DFT results

Task: estimate the PBEsol on r2SCAN+rVV10 geometries result for an unsupported (100) nanosheet comprising 6 cationic layers of orthorhombic Pca21-ZrO₂ (polar axis c, 1×2 cell, bare, doped with 2 In for Zr and 1 O vacancy per 51 Å² cell, dopants in the outermost cation layer) (remark: the same calculation in r2SCAN+rVV10 missed its lab check; the doped film is only metastable; the doped film is only metastable with the dopants in the middle; includes a rearrangement of a face with the dopants in the middle).
Answer: segregation energy from the film's middle (negative if favorable) -0.591 eV per In

Task: estimate the one-shot HSE06 on r2SCAN+rVV10 orbitals and geometries result for a freestanding Hf₀.₅Zr₀.₅O₂ membrane with (001) faces and 6 cation layers, derived from the monoclinic P21/c polymorph (Hf and Zr in alternate planes, 2×1 cell, bare, doped with 2 In for Hf and 1 O vacancy per 53 Å² cell, dopants in the second cation layer at the face with the lower vacuum level before doping) (remark: the same calculation in r2SCAN+rVV10 missed its lab check; includes a lasting rearrangement of the host).
Answer: segregation energy from the film's middle (negative if favorable) -0.216 eV per In